According to DFT-r2SCAN, substitutional Nb on the Si site at the Si core of a Lomer dislocation in cubic SiC [F-43m, #216] (Burgers vector 1/2⟨110⟩, line along ⟨110⟩, glide plane (001), core structure: 5/7 ring, one defect per 12.3 Å of line) (remark: the crystal between the cell's cores is strongly sheared) has a nearest-neighbor distance of Nb in bulk, q = +1 of 2.02 angstrom and a Löwdin charge of Nb in the bulk, charge state +1 of 1.21 e.
At the DFT-PBEsol level, Nb on W's site at the 1/2⟨111⟩ 71° mixed dislocation in W [Im-3m] (Burgers vector 1/2⟨111⟩, line along ⟨111⟩, glide plane (110), one defect per 8.2 Å of line) shows a nearest-neighbor distance of Nb at the dislocation core of 2.73 angstrom, a Löwdin atomic charge of Nb at the dislocation core of 0.12 e, a distance of the lowest-energy site from the dislocation core centre of 2.4 angstrom and a percentage excess in Voronoi volume at its preferred site in the pristine core of 13.0 %.